DFT results

With r2SCAN+D4, we obtain for a neutral Ba monovacancy (20-fold site) in orthorhombic barium orthosilicate (28-atom host supercell) a net spin magnetic moment per cell of 1.996 Bohr magnetons and a largest atomic spin magnetic moment of 0.498 Bohr magnetons.
Calculations on ordered Ge0.5Si0.5O2 (Cmmm, orthorhombic) with r²SCAN yield a calculated bandgap of 3.8 eV.
Calculations on a sheet of Hf3S4Se2 (C2/m) (1 layer) with PBE+D3(BJ) yield a conduction band minimum below the vacuum level of 5.1 eV.
Calculations on a sheet of InSb3Te6 with PBEsol yield a lattice parameter along the a axis of 4.232 Å, a lattice constant b of 7.264 Å and a geometric thickness (center to center of the outermost atoms) of 7.280 Å.